one additional Al atom in an amorphous borosilicate network with four B atoms per 15 Si atoms, +1 charge state, average over supercells by DD-PBE0 on r2SCAN geometries (remark: not checked against measurements; the glass is a bond-switching model) -> migration barrier over 10 Å from the lowest-energy site 2.46 eV
interstitial Ag in amorphous Si<sub>2</sub>N<sub>2</sub>O, +1 charge state, average over supercells by r2SCAN+rVV10 on r2SCAN geometries (remark: not checked against measurements; a learned potential made the glass; the guest binds to a flaw of the glass in some cells) -> migration barrier over 10 Å from the lowest-energy site 2.37 eV
an extra Y atom in hydrogenated amorphous silicon, with 10% H, charge +1, mean over cells by PBEsol on r2SCAN geometries (remark: not checked against measurements; a learned potential made the glass; a saddle is unconfirmed; the glass settles at the lowest site, which raises the barrier) -> migration barrier over 10 Å from the lowest-energy site 1.85 eV
interstitial Zn in amorphous Y<sub>2</sub>O<sub>3</sub>, +2 charge state, average over supercells by r2SCAN+rVV10 on r2SCAN geometries (remark: not checked against measurements; a learned potential made the glass; a lower path may be missing; the glass settles at the lowest site, which raises the barrier) -> migration barrier over 10 Å from the lowest-energy site 3.34 eV
interstitial W in amorphous Zr<sub>2</sub>Al<sub>2</sub>O<sub>7</sub>, 0 charge state, average over supercells by r2SCAN meta-GGA (remark: not checked against measurements; a learned potential made the glass; an electronic state is unsure; a lower path may be missing) -> migration barrier over 10 Å from the lowest-energy site 3.75 eV
extra Ge atom in organosilicate glass (SiCOH) with CH<sub>2</sub> as a quarter of its bridges, 0 charge state, average over supercells by r2SCAN+rVV10 on r2SCAN geometries (remark: not checked against measurements; the glass is a bond-switching model) -> migration barrier over 10 Å from the lowest-energy site 2.58 eV
interstitial W in amorphous Al<sub>3</sub>O<sub>3</sub>N, 0 charge state, average over supercells by PBEsol on r2SCAN geometries (remark: not checked against measurements; a learned potential made the glass; charge or spin leaves the guest in some cells; an electronic state is unsure; a lower path may be missing) -> migration barrier over 10 Å from the lowest-energy site 4.55 eV
interstitial Hf in a-SiN:H with 20 at.% H, 0 charge state, average over supercells by PBEsol on r2SCAN geometries (remark: not checked against measurements; the glass is a bond-switching model; a saddle is unconfirmed; a lower path may be missing; an electronic state is unsure; the glass settles at the lowest site, which raises the barrier) -> migration barrier over 10 Å from the lowest-energy site 5.91 eV
an extra Cs atom in amorphous La2O3, charge +1, mean over cells by r2SCAN meta-GGA (remark: not checked against measurements; a learned potential made the glass; a saddle is unconfirmed; a lower path may be missing; the glass settles at the lowest site, which raises the barrier) -> migration barrier over 10 Å from the lowest-energy site 3.38 eV
interstitial Co in amorphous SrTiO<sub>3</sub>, 0 charge state, average over supercells by r2SCAN+rVV10 on r2SCAN geometries (remark: not checked against measurements; a learned potential made the glass; charge or spin leaves the guest in some cells) -> migration barrier over 10 Å from the lowest-energy site 1.62 eV
extra Ag atom in ordinary-density amorphous SiO<sub>2</sub> built by bond switching, +1 charge state, average over supercells by PBEsol on r2SCAN geometries (remark: not checked against measurements; the glass is a bond-switching model) -> migration barrier over 10 Å from the lowest-energy site 0.57 eV
an extra Mn atom in organosilicate glass (SiCOH) with one methyl group to each Si, charge +1, mean over cells by DD-PBE0 on r2SCAN geometries (remark: not checked against measurements; the glass is a bond-switching model) -> migration barrier over 10 Å from the lowest-energy site 1.03 eV
interstitial Mo in amorphous Y<sub>2</sub>Si<sub>2</sub>O<sub>7</sub>, 0 charge state, average over supercells by PBEsol on r2SCAN geometries (remark: not checked against measurements; a learned potential made the glass; a lower path may be missing) -> migration barrier over 10 Å from the lowest-energy site 3.01 eV
extra La atom in amorphous SiO<sub>2</sub> with one OH group per six Si, +1 charge state, average over supercells by r2SCAN meta-GGA (remark: not checked against measurements; the glass is a bond-switching model; a saddle is unconfirmed; a lower path may be missing) -> migration barrier over 10 Å from the lowest-energy site 4.61 eV
an extra Co atom in amorphous Al2SiO5, charge 0, mean over cells by r2SCAN+rVV10 on r2SCAN geometries (remark: not checked against measurements; a learned potential made the glass; an electronic state is unsure) -> migration barrier over 10 Å from the lowest-energy site 1.64 eV
interstitial Ge in amorphous In<sub>2</sub>O<sub>3</sub>, +4 charge state, average over supercells by HSE06 on r2SCAN geometries (remark: not checked against measurements; a learned potential made the glass; a lower path may be missing) -> migration barrier over 10 Å from the lowest-energy site 3.31 eV
interstitial Co in amorphous ZnSnO<sub>3</sub>, +2 charge state, average over supercells by HSE06 on r2SCAN geometries (remark: not checked against measurements; a learned potential made the glass; charge or spin leaves the guest in some cells; an electronic state is unsure) -> migration barrier over 10 Å from the lowest-energy site 1.79 eV
an extra Ni atom in amorphous SiO2 of low density, charge 0, mean over cells by HSE06 on r2SCAN geometries (remark: not checked against measurements; the glass is a bond-switching model) -> migration barrier over 10 Å from the lowest-energy site 1.31 eV
interstitial Ir in a-SiN:H with 20 at.% H, +1 charge state, average over supercells by DD-PBE0 on r2SCAN geometries (remark: not checked against measurements; the glass is a bond-switching model; a lower path may be missing) -> migration barrier over 10 Å from the lowest-energy site 4.24 eV
an extra Rh atom in amorphous SiBCN with 8% H, charge 0, mean over cells by DD-PBE0 on r2SCAN geometries (remark: not checked against measurements; the glass is a bond-switching model; the guest binds to a flaw of the glass in some cells; charge or spin leaves the guest in some cells; may be too low, as a lower state was found) -> migration barrier over 10 Å from the lowest-energy site 2.55 eV
interstitial Ge in amorphous Zr<sub>2</sub>Al<sub>2</sub>O<sub>7</sub>, +2 charge state, average over supercells by PBEsol on r2SCAN geometries (remark: not checked against measurements; a learned potential made the glass; a lower path may be missing) -> migration barrier over 10 Å from the lowest-energy site 2.95 eV
interstitial Ni in amorphous SrTiO<sub>3</sub>, +2 charge state, average over supercells by PBEsol on r2SCAN geometries (remark: not checked against measurements; a learned potential made the glass) -> migration barrier over 10 Å from the lowest-energy site 2.07 eV
interstitial Al in amorphous La<sub>2</sub>Hf<sub>2</sub>O<sub>7</sub>, +3 charge state, average over supercells by r2SCAN+rVV10 on r2SCAN geometries (remark: not checked against measurements; a learned potential made the glass; a lower path may be missing) -> migration barrier over 10 Å from the lowest-energy site 3.12 eV